First-principles data

We ran r2SCAN+rVV10 on C44H32 (P-1) and found that its m_h* at 8° from [110] is 0.64 m₀, its m_h* at 17° from [1−10] is 7.3 m₀ and its m_h at 6° to the (001) plane normal is 37 m₀.

When C14H10F4N2O4 (P-1) is calculated with r2SCAN+rVV10, the mean atomic volume is 9 Å^3/atom.

We ran r2SCAN shifted to the HSE06 gap on CmTeF (P4/nmm) and found that its index of refraction at 589 nm for light polarized perpendicular to the c-axis is 3.52 and its RI at 589 nm (along c) is 3.21.

We ran r2SCAN on AmP3O9 (C2221) and found that its americium 6d occupation number per atom is 1.1, its centroid of the occupied Am 6d PDOS (E_VBM = 0) is -5.42 eV, its americium 5f occupation number per atom is 6.1, its centroid of the occupied Am 5f PDOS (E_VBM = 0) is -0.45 eV, its phosphorus 3p occupation number per atom is 1.0 and its centroid of the occupied P 3p PDOS (E_VBM = 0) is -7.13 eV.

We ran r2SCAN on Ga2Al5 (R-3m) and found that its reflectivity for light of wavelength 450 nm is 97 %, its reflectivity for light of wavelength 550 nm is 97 %, its reflectivity for light of wavelength 633 nm is 97 % and its reflectivity for light of wavelength 650 nm is 97 %.

We ran r2SCAN on Co7NiP4 (Pm) and found that its average Bader charge of Co is 0.23 e, its average Bader charge of Ni is 0.30 e and its average Bader charge of P is -0.47 e.

We ran HSE06 on Rb4P3 (Cmcm) and found that its largest sphere-integrated P moment magnitude is 0.14 μ_B.

When Sr2Zn3In5 (Ibam) is calculated with r2SCAN, the intraband plasma frequency is 5.01 eV, the root-mean-square Fermi velocity is 8.58 ×10⁵ m/s, the interconnect figure of merit ρλ is 17.6 ×10⁻¹⁶ Ω m², the minimum plasma frequency is 4.79 eV, the maximum Drude plasma frequency is 5.16 eV and the resistivity scaling figure of merit ρλ for the best axis is 17.2 ×10⁻¹⁶ Ω m².

When VPdSi (Pnma) is calculated with r2SCAN, the mean V spin magnetic moment including the spin polarization it induces is 2.08 μ_B.

When Zn3Ga2Cr12Se24 (I-4m2) is calculated with r2SCAN, the centroid of the occupied Cr 3d PDOS (E_VBM = 0) is -2.20 eV, the selenium 4p occupation number per atom is 4.7 and the centroid of the occupied Se 4p PDOS (E_VBM = 0) is -2.92 eV.

We ran r2SCAN on Hf4VSn (C2/c) and found that its DOS(E_F) (with SOC) is 1.01 per eV per atom.

We ran r2SCAN on TiNbCu2Si4 (P4mm) and found that its interband contribution to ε_2 at 3 eV is 19 and its interband contribution to ε_2 at 5 eV is 14.